We ran HSE06 hybrid DFT on tetragonal Ag2HgGeSe4 (space group I-4) and found that its calculated minimum direct energy gap is 0.82 eV, its calculated density is 6.23 g/cm^3 and its energy above the lowest-energy combination of other phases is -15 meV/atom.